When platinum at a substitutional site paired with nitrogen at a substitutional site in c-Si (charge 0, spin 1/2, about C1 symmetry, nucleus: Si with 4 Si at 2.35 to 2.37 Å, 3.83 Å from the atom with the most spin) is calculated with HSE06 (remark: this charge is never the stable one; the isotropic part lacks core polarization), the weakest principal silicon-29 hyperfine coupling is -33.9 MHz, the ²⁹Si principal hyperfine coupling constant (intermediate in magnitude) is -35.5 MHz and the ²⁹Si A-tensor eigenvalue of greatest magnitude is -48.2 MHz.